{"formula": "Sn₃Ni₄Y₂", "sg": "#64", "xc": "r2SCAN meta-GGA", "density of states at the Fermi level [per eV per atom]": 0.49}
{"formula": "C₁₀H₁₀F₃NO₇", "sg": "#2", "xc": "r2SCAN+rVV10 shifted to the HSE06 gap", "static refractive index n(0)": 1.58, "ε∞": 2.51, "real part of the complex refractive index at 589 nm": 1.60, "long-wavelength Δn": 0.098, "Δn at 589 nm": 0.103, "V-number": 60}
{"formula": "Nb₂Ti₂SrO₆", "sg": "#123", "xc": "r2SCAN+U", "ωp [eV]": 1.98, "square root of the mean-square Fermi velocity [×10⁵ m/s]": 3.68, "ρλ [×10⁻¹⁶ Ω m²]": 50.4, "minimum plasma frequency [eV]": 0.95, "maximum plasma energy ħω_p [eV]": 2.33, "resistivity scaling figure of merit ρλ for the best axis [×10⁻¹⁶ Ω m²]": 38.1}
{"formula": "Zr₄PbS₈", "sg": "#166", "xc": "r2SCAN+rVV10", "first-neighbor distance r(Zr–S) [Å]": 2.56, "first-neighbor distance r(Pb–S) [Å]": 2.89}
{"formula": "C₁₃H₈BrNO₃S", "sg": "#2", "xc": "r2SCAN+rVV10", "first-neighbor distance r(C–H) [Å]": 1.08, "first-neighbor distance r(O–N) [Å]": 1.23, "first-neighbor distance r(C–O) [Å]": 1.24, "C–C nearest-neighbor distance [Å]": 1.35, "first-neighbor distance r(C–S) [Å]": 1.70, "first-neighbor distance r(C–Br) [Å]": 1.88}
{"formula": "GaAu₄Ag₂Ca", "sg": "#166", "xc": "r2SCAN meta-GGA", "CIELAB lightness": 88, "a* value": 0.00, "CIELAB yellow-blue coordinate b*": 0.00, "chroma in the CIE L*a*b* colour space": 0.00}
{"formula": "GaZn₂AgO₄", "sg": "#121", "xc": "r2SCAN meta-GGA", "elastic stiffness constant C11 [GPa]": 173, "elastic stiffness constant C12 [GPa]": 136, "elastic stiffness constant C13 [GPa]": 123, "elastic stiffness constant C33 [GPa]": 137, "elastic stiffness constant C44 [GPa]": 33.6, "elastic stiffness constant C66 [GPa]": 53.2}
{"formula": "Pd₇Sc₃Si₄", "sg": "#12", "xc": "r2SCAN meta-GGA", "V/N [Å³/atom]": 15.8}
{"formula": "Mo₃TaSe₂S₆", "sg": "#25", "xc": "r2SCAN+rVV10", "number of electrons in occupied 5d states per Ta atom": 3.9, "number of electrons in occupied 4d states per Mo atom": 5.2, "centroid of the occupied Mo 4d PDOS (EF = 0) [eV]": -2.98, "number of electrons in occupied 4p states per Se atom": 4.1, "centroid of the occupied Se 4p PDOS (EF = 0) [eV]": -3.19, "number of electrons in occupied 3p states per S atom": 4.3}
{"formula": "C₆H₆AgNO₄", "sg": "#14", "xc": "r2SCAN+rVV10", "mean net atomic charge of Ag from Bader analysis [e]": 0.65, "mean net atomic charge of C from Bader analysis [e]": 0.43, "mean net atomic charge of O from Bader analysis [e]": -1.08, "mean net atomic charge of N from Bader analysis [e]": -0.72, "mean net atomic charge of H from Bader analysis [e]": 0.30}
{"formula": "RuY₃Br₃", "sg": "#11", "xc": "r2SCAN+rVV10", "interband contribution to ε2 at 3 eV": 5.8, "interband contribution to ε2 at 5 eV": 5.0}
{"formula": "CrV3Sb2(PO4)6", "sg": "P1", "xc": "r2SCAN+U", "number of electrons in occupied 5p states per Sb atom": 1.3, "occupied Sb 5p band centre relative to the VBM [eV]": -5.89, "number of electrons in occupied 3p states per P atom": 1.0, "occupied P 3p band centre relative to the VBM [eV]": -6.74, "number of electrons in occupied 2p states per O atom": 5.0, "occupied O 2p band centre relative to the VBM [eV]": -4.66}
{"formula": "Bi(TeO3)I", "sg": "P21/c", "xc": "r2SCAN+rVV10", "modulus of elasticity in shear [GPa]": 16.1, "Young modulus [GPa]": 40.7, "lateral contraction ratio ν": 0.27, "crystal density [g/cc]": 6.81, "hydrostatic bulk modulus [GPa]": 27.9, "universal anisotropy index A^U": 2.2}
{"formula": "SnAgBa₄", "sg": "#15", "xc": "r2SCAN meta-GGA", "formation enthalpy [eV atom⁻¹]": -0.40}
{"formula": "BaSF", "sg": "C2/m", "xc": "r2SCAN shifted to the HSE06 gap", "static refractive index n(0)": 1.91, "ε∞": 3.64, "real part of the complex refractive index at 589 nm": 1.95, "long-wavelength Δn": 0.179, "Δn at 589 nm": 0.198, "V-number": 28}
{"formula": "RhCdKF₆", "sg": "#74", "xc": "r2SCAN meta-GGA", "first-neighbor distance r(Rh–F) [Å]": 1.97, "first-neighbor distance r(Cd–F) [Å]": 2.17, "first-neighbor distance r(K–F) [Å]": 2.70}
{"formula": "ScSiTe₃", "sg": "#162", "xc": "r2SCAN meta-GGA", "r2SCAN gap without SOC [eV]": 0.83}
{"formula": "Au₈Ca₃Ge₃", "sg": "#12", "xc": "r2SCAN meta-GGA", "3d-projected local density of states at the Fermi level per eV per calcium atom": 0.32, "5d-projected local density of states at the Fermi level per eV per gold atom": 0.10, "4s-projected local density of states at the Fermi level per eV per germanium atom": 0.067, "4p-projected local density of states at the Fermi level per eV per germanium atom": 0.58}
{"formula": "SnIrTa₆", "sg": "#200", "xc": "r2SCAN meta-GGA", "mean atoms-in-molecules (AIM) basin volume for Ta [Å3]": 16.3, "mean atoms-in-molecules (AIM) basin volume for Ir [Å3]": 23.6, "mean atoms-in-molecules (AIM) basin volume for Sn [Å3]": 20.8}
{"formula": "rhodonite (MnSiO₃)", "sg": "#2", "xc": "r2SCAN+U", "magnetization M [Bohr magnetons per atom]": 0.20}
{"formula": "BeO", "sg": "#176", "xc": "r2SCAN meta-GGA", "mean atoms-in-molecules (AIM) basin volume for Be [Å3]": 1.4, "mean atoms-in-molecules (AIM) basin volume for O [Å3]": 14.7}
{"formula": "Pt₃Zr", "sg": "#194", "xc": "r2SCAN meta-GGA", "real dielectric function ε1(633 nm)": 13, "imaginary part of the dielectric function at 633 nm": 34}
{"formula": "Ga₄Mg₄Sr₃", "sg": "#71", "xc": "r2SCAN meta-GGA", "bare Drude plasma energy [eV]": 3.26, "lowest unscreened intraband plasma energy over electric-field directions [eV]": 3.03, "position of the lowest plasmon resonance [eV]": 11.33, "solar-weighted absorptance of an optically thick sample [%]": 42, "T_vis of a 10 nm film [%]": 16, "hyperbolic window width [eV]": 0.00}
{"formula": "Hf₂P₂O₁₂S", "sg": "#9", "xc": "r2SCAN meta-GGA", "mean atoms-in-molecules (AIM) basin volume for Hf [Å3]": 10.0, "mean atoms-in-molecules (AIM) basin volume for P [Å3]": 2.7, "mean atoms-in-molecules (AIM) basin volume for S [Å3]": 3.4, "mean atoms-in-molecules (AIM) basin volume for O [Å3]": 16.9}
{"formula": "VSrTlS₄", "sg": "#11", "xc": "r2SCAN+rVV10", "V/N [Å³/atom]": 25.9}
{"formula": "Ir₄CaSi₂", "sg": "#136", "xc": "r2SCAN meta-GGA", "mean net atomic charge of Ca from Bader analysis [e]": 1.41, "mean net atomic charge of Ir from Bader analysis [e]": -0.82, "mean net atomic charge of Si from Bader analysis [e]": 0.93}
{"formula": "BaCd2O3", "sg": "Pmmn", "xc": "r2SCAN meta-GGA", "formation enthalpy [eV atom⁻¹]": -1.77}
{"formula": "Am₃Ga₄LaO₁₂", "sg": "#6", "xc": "r2SCAN meta-GGA", "μ_0M_s [T]": 0.91}
{"formula": "PdMg₃", "sg": "#63", "xc": "r2SCAN meta-GGA", "4d-projected local density of states at the Fermi level per eV per palladium atom": 0.093}
{"formula": "Al₅Ag₂Ba", "sg": "#71", "xc": "r2SCAN meta-GGA", "elastic stiffness constant C44 [GPa]": 37.8, "elastic stiffness constant C55 [GPa]": 37.0, "elastic stiffness constant C66 [GPa]": 53.6}
{"formula": "NaAl(SO4)2", "sg": "C2/m", "xc": "r2SCAN meta-GGA", "K0 [GPa]": 51}
{"formula": "ScSe₂H", "sg": "#31", "xc": "r2SCAN+rVV10", "average electron effective mass [m_0]": 1.10}